First-principles data

r²SCAN run on a-In–Ga–Zn–O with cation ratio In:Ga:Zn = 1:4:1, metal with a share of the trapped electrons at an O vacancy (charge 0) (remark: such values missed their lab check; a learned potential made the glass; some sites include a lasting rearrangement of the glass) finished: mean abs(C_Q) of ⁷¹Ga for 13 sites with Ga as that atom = 18.8 MHz, minimum absolute ⁷¹Ga quadrupolar coupling constant C_Q among 13 sites where that atom is Ga = 8.8 MHz, greatest absolute value of e²qQ/h (C_Q) for ⁷¹Ga among 13 such sites occupied by gallium = 32.0 MHz, 1σ scatter in the magnitude of C_Q(⁷¹Ga) over 13 sites occupied by Ga = 7.6 MHz, size of the quadrupole coupling C_Q of ⁷¹Ga (mean over the 9 sites where it's bonded to 3 O) = 21.3 MHz, size of the quadrupole coupling C_Q of ⁷¹Ga (mean over the 4 sites where it's bonded to 4 O) = 13.1 MHz
LAK on r2SCAN geometries run on a-InGaZnO4 (cooling rate 3 K/ps), nearest metal to an H on metal at interstitial H (charge -1) (remark: such values missed their lab check; a learned potential made the glass; some sites include a lasting rearrangement of the glass; most sites probably have a lower form) finished: mean abs(C_Q) of ⁷¹Ga for 6 sites with Ga as that atom = 14.5 MHz, minimum absolute ⁷¹Ga quadrupolar coupling constant C_Q among 6 sites where that atom is Ga = 7.0 MHz, greatest absolute value of e²qQ/h (C_Q) for ⁷¹Ga among 6 such sites occupied by gallium = 27.2 MHz, 1σ scatter in the magnitude of C_Q(⁷¹Ga) over 6 sites occupied by Ga = 7.8 MHz
r²SCAN run on a-In-Ga-O (cation ratio In:Ga = 1:1), metal with a share of the trapped electrons at interstitial H (charge -1; with two electrons trapped on metals) (remark: such values missed their lab check; a learned potential made the glass; some sites may ionize in a larger cell; most sites include a lasting rearrangement of the glass; most sites are probably less stable than at charge +1) finished: mean abs(C_Q) of ⁷¹Ga for 6 sites with Ga as that atom = 18.9 MHz, minimum absolute ⁷¹Ga quadrupolar coupling constant C_Q among 6 sites where that atom is Ga = 11.1 MHz, greatest absolute value of e²qQ/h (C_Q) for ⁷¹Ga among 6 such sites occupied by gallium = 29.5 MHz, 1σ scatter in the magnitude of C_Q(⁷¹Ga) over 6 sites occupied by Ga = 7.1 MHz
LAK on r2SCAN geometries run on amorphous In-Ga oxide (In:Ga = 1:2), metal atom (of those within 4 Å) whose 1s level changes most at interstitial H (charge +1) (remark: such values missed their lab check; a learned potential made the glass; some sites include a lasting rearrangement of the glass) finished: mean abs(C_Q) of ⁷¹Ga for 7 sites with Ga as that atom = 18.8 MHz, minimum absolute ⁷¹Ga quadrupolar coupling constant C_Q among 7 sites where that atom is Ga = 6.8 MHz, greatest absolute value of e²qQ/h (C_Q) for ⁷¹Ga among 7 such sites occupied by gallium = 29.0 MHz, 1σ scatter in the magnitude of C_Q(⁷¹Ga) over 7 sites occupied by Ga = 8.1 MHz
LAK on r2SCAN geometries run on a-In–Ga–Zn–O with cation ratio In:Ga:Zn = 1:3:6, nearest metal to an H on metal at an O vacancy holding two H (charge 0) (remark: such values missed their lab check; a learned potential made the glass; some sites include a lasting rearrangement of the glass) finished: mean abs(C_Q) of ⁷¹Ga for 4 sites with Ga as that atom = 22.9 MHz, minimum absolute ⁷¹Ga quadrupolar coupling constant C_Q among 4 sites where that atom is Ga = 14.5 MHz, greatest absolute value of e²qQ/h (C_Q) for ⁷¹Ga among 4 such sites occupied by gallium = 30.8 MHz, 1σ scatter in the magnitude of C_Q(⁷¹Ga) over 4 sites occupied by Ga = 8.3 MHz
r²SCAN run on a-Ga-Zn-O (cation ratio Ga:Zn = 5:1), nearest metal to an H on metal at an O vacancy holding one H (charge +1) (remark: such values missed their lab check; a learned potential made the glass; some sites include a lasting rearrangement of the glass) finished: mean abs(C_Q) of ⁷¹Ga for 6 sites with Ga as that atom = 20.6 MHz, minimum absolute ⁷¹Ga quadrupolar coupling constant C_Q among 6 sites where that atom is Ga = 12.8 MHz, greatest absolute value of e²qQ/h (C_Q) for ⁷¹Ga among 6 such sites occupied by gallium = 27.6 MHz, 1σ scatter in the magnitude of C_Q(⁷¹Ga) over 6 sites occupied by Ga = 5.6 MHz
LAK on r2SCAN geometries run on am-Ga2O3, nearest metal to an H on metal at an O vacancy holding one H (charge +1) (remark: such values missed their lab check; a learned potential made the glass; some sites include a lasting rearrangement of the glass) finished: mean abs(C_Q) of ⁷¹Ga for 12 sites with Ga as that atom = 19.7 MHz, minimum absolute ⁷¹Ga quadrupolar coupling constant C_Q among 12 sites where that atom is Ga = 6.7 MHz, greatest absolute value of e²qQ/h (C_Q) for ⁷¹Ga among 12 such sites occupied by gallium = 30.4 MHz, 1σ scatter in the magnitude of C_Q(⁷¹Ga) over 12 sites occupied by Ga = 7.1 MHz, size of the quadrupole coupling C_Q of ⁷¹Ga (mean over the 5 sites where it's bonded to 3 O and 1 H) = 21.1 MHz, size of the quadrupole coupling C_Q of ⁷¹Ga (mean over the 7 sites where it's bonded to 4 O and 1 H) = 18.8 MHz
LAK on r2SCAN geometries run on a-In–Ga–Zn–O with cation ratio In:Ga:Zn = 1:2:1, metal with a share of the trapped electrons at an O vacancy holding one H (charge -1; with two electrons trapped on metals) (remark: such values missed their lab check; a learned potential made the glass; some sites may ionize in a larger cell; some sites aren't minima in HSE06; some sites include a lasting rearrangement of the glass; most sites are probably less stable than at charge +1) finished: mean abs(C_Q) of ⁷¹Ga for 8 sites with Ga as that atom = 22.7 MHz, minimum absolute ⁷¹Ga quadrupolar coupling constant C_Q among 8 sites where that atom is Ga = 9.7 MHz, greatest absolute value of e²qQ/h (C_Q) for ⁷¹Ga among 8 such sites occupied by gallium = 33.3 MHz, 1σ scatter in the magnitude of C_Q(⁷¹Ga) over 8 sites occupied by Ga = 8.1 MHz
HSE06 on r2SCAN geometries run on a-Ga-Zn-O (cation ratio Ga:Zn = 1:2), metal atom (of those within 4 Å) whose 1s level changes most at interstitial H (charge +1) (remark: such values missed their lab check; a learned potential made the glass; most sites include a lasting rearrangement of the glass) finished: mean abs(C_Q) of ⁷¹Ga for 5 sites with Ga as that atom = 14.6 MHz, minimum absolute ⁷¹Ga quadrupolar coupling constant C_Q among 5 sites where that atom is Ga = 9.8 MHz, greatest absolute value of e²qQ/h (C_Q) for ⁷¹Ga among 5 such sites occupied by gallium = 22.5 MHz, 1σ scatter in the magnitude of C_Q(⁷¹Ga) over 5 sites occupied by Ga = 5.7 MHz
LAK on r2SCAN geometries run on a-In-Ga-O (cation ratio In:Ga = 1:5), nearest metal to an H on metal at interstitial H (charge -1) (remark: such values missed their lab check; a learned potential made the glass; some sites include a lasting rearrangement of the glass; most sites probably have a lower form) finished: mean abs(C_Q) of ⁷¹Ga for 8 sites with Ga as that atom = 24.0 MHz, minimum absolute ⁷¹Ga quadrupolar coupling constant C_Q among 8 sites where that atom is Ga = 6.3 MHz, greatest absolute value of e²qQ/h (C_Q) for ⁷¹Ga among 8 such sites occupied by gallium = 34.4 MHz, 1σ scatter in the magnitude of C_Q(⁷¹Ga) over 8 sites occupied by Ga = 10.2 MHz
r²SCAN run on a-In-Ga-O (cation ratio In:Ga = 3:1), metal atom (of those within 4 Å) whose 1s level changes most at an O vacancy (charge +2) (remark: such values missed their lab check; a learned potential made the glass; some sites include a lasting rearrangement of the glass) finished: mean abs(C_Q) of ⁷¹Ga for 4 sites with Ga as that atom = 22.2 MHz, minimum absolute ⁷¹Ga quadrupolar coupling constant C_Q among 4 sites where that atom is Ga = 10.4 MHz, greatest absolute value of e²qQ/h (C_Q) for ⁷¹Ga among 4 such sites occupied by gallium = 30.3 MHz, 1σ scatter in the magnitude of C_Q(⁷¹Ga) over 4 sites occupied by Ga = 9.3 MHz
HSE06 on r2SCAN geometries run on a-Ga-Zn-O (cation ratio Ga:Zn = 2:1), nearest metal to an H on metal at interstitial H (charge -1) (remark: such values missed their lab check; a learned potential made the glass; most sites include a lasting rearrangement of the glass; most sites probably have a lower form) finished: mean abs(C_Q) of ⁷¹Ga for 4 sites with Ga as that atom = 15.8 MHz, minimum absolute ⁷¹Ga quadrupolar coupling constant C_Q among 4 sites where that atom is Ga = 10.1 MHz, greatest absolute value of e²qQ/h (C_Q) for ⁷¹Ga among 4 such sites occupied by gallium = 27.6 MHz, 1σ scatter in the magnitude of C_Q(⁷¹Ga) over 4 sites occupied by Ga = 8.0 MHz
r²SCAN run on amorphous In-Ga-Zn oxide (In:Ga:Zn = 3:1:2), nearest metal to an H on metal at interstitial H (charge -1) (remark: such values missed their lab check; a learned potential made the glass; some sites aren't minima in HSE06; some sites include a lasting rearrangement of the glass; most sites probably have a lower form) finished: mean abs(C_Q) of ⁷¹Ga for 4 sites with Ga as that atom = 18.9 MHz, minimum absolute ⁷¹Ga quadrupolar coupling constant C_Q among 4 sites where that atom is Ga = 7.9 MHz, greatest absolute value of e²qQ/h (C_Q) for ⁷¹Ga among 4 such sites occupied by gallium = 27.7 MHz, 1σ scatter in the magnitude of C_Q(⁷¹Ga) over 4 sites occupied by Ga = 8.3 MHz
LAK on r2SCAN geometries run on a-In-Ga-O (cation ratio In:Ga = 2:1), metal atom (of those within 4 Å) whose 1s level changes most at an O vacancy (charge +2) (remark: such values missed their lab check; a learned potential made the glass; some sites aren't minima in HSE06; some sites include a lasting rearrangement of the glass) finished: mean abs(C_Q) of ⁷¹Ga for 4 sites with Ga as that atom = 19.4 MHz, minimum absolute ⁷¹Ga quadrupolar coupling constant C_Q among 4 sites where that atom is Ga = 9.1 MHz, greatest absolute value of e²qQ/h (C_Q) for ⁷¹Ga among 4 such sites occupied by gallium = 30.7 MHz, 1σ scatter in the magnitude of C_Q(⁷¹Ga) over 4 sites occupied by Ga = 10.9 MHz
LAK on r2SCAN geometries run on a-In–Ga–Zn–O with cation ratio In:Ga:Zn = 1:1:4, nearest metal to an H on metal at an O vacancy holding one H (charge -1; with two electrons trapped on metals) (remark: such values missed their lab check; a learned potential made the glass; most sites may ionize in a larger cell; some sites include a lasting rearrangement of the glass; most sites are probably less stable than at charge +1) finished: greatest absolute value of e²qQ/h (C_Q) for ⁷¹Ga among 4 such sites occupied by gallium = 24.1 MHz, 1σ scatter in the magnitude of C_Q(⁷¹Ga) over 4 sites occupied by Ga = 5.6 MHz